DFT results

When MoHfN₂(112̄0) surface in P6̄m2, no. 187 (3.6 Å film) is calculated with DFT (PBE), the work function Φ is 3.2 eV.
When Sr₄As₂O(100) surface in I4/mmm, no. 139 (12.2 Å film) is calculated with PBE+D4, the work function Φ is 2.7 eV.
We ran rSCAN on Ir₂CeP₂(100) surface in P4/nmm, no. 129 (8.2 Å film) and found that its work function Φ is 4.1 eV.
When As_Se in a sheet of VSe₂ (7.14% As) is calculated with DFT (PBE) (remark: doubtful), the work function Φ is 5.1 eV.
When Al₂Ti(010) surface in Cmmm, no. 65 (18.2 Å film) is calculated with DFT (PBEsol), the work function Φ is 4.3 eV.
We ran DFT (r2SCAN) on the (110) surface of MnFe2Co in P4mm (3.9 Å film) and found that its work function Φ is 4.5 eV.
We ran DFT (PBE) on a (110) film of FeCo (about 8 Å thick, with Mo for the outermost Co) and found that its work function Φ is 4.7 eV.
When C14 Os₂Zr(101̄0) surface (4.5 Å film) is calculated with DFT (PBEsol), the work function Φ is 4.0 eV.
When Ti₃CN₂(001) surface in I4/mmm, no. 139 (6.4 Å film) is calculated with RPBE, the work function Φ is 2.7 eV.
When MoWNbC₃(010) surface in Amm2, no. 38 (4.4 Å film) is calculated with DFT (PBE), the work function Φ is 4.1 eV.
When FeSi-type RuSi(001) surface (11.8 Å film) is calculated with DFT (PBE), the work function Φ is 4.6 eV.
We ran DFT (PBEsol) on a (110) slab of WCs₂Cl₆ (about 7 Å thick, with I for the outermost Cl) and found that its work function Φ is 4.3 eV.